First-principles data

N4 Y1 Zr3 (Pm-3m), Zr-site Sc (Sc_{Zr}), 1 in 12 by r2SCAN+SOC → mean density of states in a window of roughly ±0.4 eV centred on E_F 0.274 states/eV per atom
L10 AuCu (P4/mmm), In substituting for Cu, 1 in 16 by BEEF-vdW → mean density of states in a window of roughly ±0.4 eV centred on E_F 0.296 states/eV per atom
PtNi5Se8 (I-4m2) by DFT-r2SCAN → mean density of states in a window of roughly ±0.4 eV centred on E_F 0.546 states/eV per atom
Ca1 La1 Rh2 (P4/mmm) by r2SCAN+SOC → mean density of states in a window of roughly ±0.4 eV centred on E_F 0.411 states/eV per atom
Pt4 S4 Se3 Te1 (Pm), S-site Cl (Cl_{S}) (site 3 of 4), 1 in 8 by mBEEF → mean density of states in a window of roughly ±0.4 eV centred on E_F 0.226 states/eV per atom
Mo1 Ni7 (P-6m2), neutral Mo on the Ni site (Mo_{Ni}) (site 3 of 3), 24-atom cell by DFT-HSE06 → mean density of states in a window of roughly ±0.4 eV centred on E_F 0.675 states/eV per atom
Al1 C2 Ge1 Nb4 (P-6m2) by rev-vdW-DF2 → mean density of states in a window of roughly ±0.4 eV centred on E_F 0.428 states/eV per atom
Ni1 Pt2 Zn1 (P4/mmm), Ni-site Cu (Cu_{Ni}), 1 in 8 by DFT-PBEsol → mean density of states in a window of roughly ±0.4 eV centred on E_F 0.895 states/eV per atom, spin polarisation in the vicinity of the Fermi level -11.52 %, cell spin magnetic moment 4.178 μ_B, largest local magnetic moment (spin contribution) 0.578 μ_B
diamond cubic Sn, Cr substitutional (Cr_{Sn}), 1 in 32 by HISS → mean density of states in a window of roughly ±0.4 eV centred on E_F 0.128 states/eV per atom, largest local magnetic moment (spin contribution) 3.992 μ_B
Bi6SbAs3Se4 (P1) by DFT (LDA) → mean density of states in a window of roughly ±0.4 eV centred on E_F 0.313 states/eV per atom
Pt5InGe (P4/mmm), neutral Pt vacancy (12-fold site), 28-atom cell by WC → mean density of states in a window of roughly ±0.4 eV centred on E_F 0.428 states/eV per atom
211 MAX phase Ta2AlC, Ta-site Zr (Zr_{Ta}), 2.78% Zr by OFR2 → mean density of states in a window of roughly ±0.4 eV centred on E_F 0.308 states/eV per atom